Calculated properties

Within DFT-r2SCAN, a (110) film of TiRh8 (about 11 Å thick ({100} on the underlying cubic axes)) is found to have a calculated band gap of 0.0 eV.